monoclinic lead aluminum fluoride Pb3Al2F12 (No. 14) by DFT-r2SCAN -> shortest Al–F distance 1.76 Å, shortest Pb–F distance 2.29 Å